DFT results

At the r²SCAN level, the (10-17) surface of Y2Mn3Si (R-3m) shows an electron work function of 3.23 eV.

According to r²SCAN, intermetallic Co2Rh(101) (Pnma, #62) has an electron work function of 4.74 eV.

According to a photovoltaic cell's simulation (drift-diffusion, with HSE06's gap and AMSET on r²SCAN's bands), Se2TeZn3 (I-4m2, #119) (light: lamp, lifetime: 1, gap: HSE06, bands: semilocal) has a light-to-electricity conversion efficiency under the lamp of 23.9 %, a Voc under lamp light of 0.99 V, an Isc per watt of incident lamp light of 305 mA/W and a fill factor (FF) under the lamp of 79 %.

According to r²SCAN, F2O2Te (I4_1md, #109) has a magnetic moment of 0.00 μB per atom.

At the r²SCAN level, In2RuTaO8 (indium ruthenium tantalum oxide) (P2/c, #13) shows a mean atomic volume of 11.9 A^3/atom.

According to HSE, Be6Al2O9 (P31m) has a formation enthalpy of -2.90 eV atom⁻¹.

At the r²SCAN level, intermetallic Zr2FeRh (Fm-3m, #225) shows a magnetic moment of 0.27 μB per atom.

At the r²SCAN level, the (010) surface plane of La2Ti2O7 (lanthanum titanium oxide) (Cmc2_1, #36) shows a γ_surf of 0.67 J/m².